Computed values

| formula | case | theory | remark | result |
|---|---|---|---|---|
| amorphous ternary oxide containing indium and zinc in a mole ratio of 2 to 1 | In atom (bonded to 6 O at 2.10 to 2.32 Å), melt-quench model no. 7, without defects | r2SCAN with semicore states | such values missed their lab check, which had only other elements; a learned potential made the glass; the sign means little, as η is near 1 | quadrupole coupling constant C_Q of ¹¹⁵In 175 MHz |
| amorphous ternary oxide containing indium and zinc in a mole ratio of 5 to 1 | In atom (bonded to 4 O at 2.04 to 2.17 Å), melt-quench model no. 4, without defects | r2SCAN with semicore states | such values missed their lab check, which had only other elements; a learned potential made the glass | quadrupole coupling constant C_Q of ¹¹⁵In -329 MHz |
| amorphous In2O3 | In atom (neighbours O at 2.12, 2.23, 2.24, 2.25, 2.45 and 2.52 Å; H at 1.91 Å; nearest metal In at 3.22 Å; 1.91 Å from the defect) at interstitial H (charge -1; as H on metal; nearest metals In at 1.9 Å, In at 2.0 Å, In at 2.8 Å, In at 3.3 Å and In at 3.6 Å) | r2SCAN meta-GGA | such values missed their lab check, which had only other elements; a learned potential made the glass; usually not the lowest form at this charge | quadrupole coupling constant C_Q of ¹¹⁵In 184 MHz; quadrupolar asymmetry 0.76 |
| amorphous oxide with a metal composition of In:Ga:Zn = 10:1:1 | In atom (bonded to 6 O; 3.69 Å from the defect) at an O vacancy with one H 3.1 Å away (charge -1; as H on metal; the missing O was bonded to 4 In; the metals nearest to the vacant site are In at 1.7 Å, In at 1.9 Å, In at 2.2 Å, In at 3.1 Å and In at 3.7 Å) | r2SCAN meta-GGA | such values missed their lab check, which had only other elements; a learned potential made the glass; it may ionize in a larger cell; metals trap two of the electrons, and in HSE06 such forms are almost never as stable as charge +1 | quadrupole coupling constant C_Q of ¹¹⁵In 78 MHz; quadrupolar asymmetry 0.49 |
| a-InGaZnO4 obtained at a quenching rate of 270 K ps⁻¹ | In atom (with a share of the trapped electrons; neighbours O at 2.14, 2.20, 2.23 and 2.23 Å; nearest metal Zn at 2.58 Å; 1.97 Å from the defect) at an O vacancy with one H 3.0 Å away (charge -1; as H on metal; the missing O was bonded to 1 In, 1 Ga and 1 Zn; the metals nearest to the vacant site are Zn at 1.6 Å, In at 2.0 Å, Ga at 2.5 Å, Zn at 3.1 Å and Zn at 3.5 Å) | LAK on r2SCAN geometries | such values missed their lab check, which had only other elements; a learned potential made the glass; it may ionize in a larger cell; metals trap two of the electrons, and in HSE06 such forms are almost never as stable as charge +1; includes a lasting rearrangement of the glass | quadrupole coupling constant C_Q of ¹¹⁵In 363 MHz; quadrupolar asymmetry 0.64 |
| amorphous oxide with a metal composition of In:Ga:Zn = 5:1:6 | In atom (with a share of the trapped electrons; neighbours O at 2.08, 2.16 and 2.55 Å; nearest metal Zn at 2.50 Å; 3.32 Å from the defect) at an O vacancy holding one H (charge -1; as H on metal; the missing O was bonded to 3 In and 1 Zn; nearest metals Zn at 1.7 Å, In at 1.9 Å, In at 2.7 Å, Zn at 3.1 Å and In at 3.2 Å) | LAK on r2SCAN geometries | such values missed their lab check, which had only other elements; a learned potential made the glass; metals trap two of the electrons, and in HSE06 such forms are almost never as stable as charge +1 | quadrupole coupling constant C_Q of ¹¹⁵In -571 MHz; quadrupolar asymmetry 0.58 |
| amorphous oxide with a metal composition of In:Ga:Zn = 3:2:1 | In atom (bonded to 6 O; 2.81 Å from the defect) at interstitial H (charge +1; as a hydroxyl; nearest metals Ga at 2.5 Å, In at 2.6 Å, Ga at 2.6 Å, In at 2.7 Å and In at 2.8 Å) | r2SCAN meta-GGA | such values missed their lab check, which had only other elements; a learned potential made the glass; the sign means little, as η is near 1 | quadrupole coupling constant C_Q of ¹¹⁵In 196 MHz; quadrupolar asymmetry 0.94 |
| amorphous oxide with a metal composition of In:Ga:Zn = 3:1:1 | In atom (bonded to 6 O; 3.81 Å from the defect) at interstitial H (charge -1; as H on metal; nearest metals Zn at 1.7 Å, In at 1.8 Å, Zn at 2.8 Å, Ga at 3.1 Å and In at 3.2 Å) | HSE06 on r2SCAN geometries | such values missed their lab check, which had only other elements; a learned potential made the glass; usually not the lowest form at this charge | quadrupole coupling constant C_Q of ¹¹⁵In 271 MHz |